Computed values

crystal & space group & case & theory & energy of formation [eV] \\
\hline
Ta13Cr3 & Amm2 & neutral Ta vacancy (site 3 of 7), 32-atom cell, Ta-rich & PET-MAD-S 1.6 (machine-learned potential) & 3.44 \\